Computed values

ClF3 on Ge(100)-(2×1) where every dimer carries one OH on one atom and one H on the other, the OH always on the same side of the row (adsorbed without dissociation, 0.78/nm²) was studied in r2SCAN+rVV10 (remark: at best metastable, as a reacted form is lower in r2SCAN+rVV10), where its Q_Bader(adsorbate), net equals -0.26 e and its adsorption-induced vacuum level shift equals 0.55 eV. the reaction AlH(CH3)2* → AlH(CH3)* + CH3* on Al-terminated Al3Ta(110) precovered with 8.6 CH3O per nm² (1.4 nm² cell) was studied in optB88-vdW//rev-vdW-DF2 (remark: this method puts whole depositions too far uphill; the surface itself rearranges; the layer rearranges into a higher form than its reference, and a lower one may exist; an adsorbed state may be short-lived; the layer rearranges into a lower form than its reference; the layer has a lower arrangement that the search missed), where its reaction energy E_rxn, non-interacting separate adsorbates equals 0.14 eV.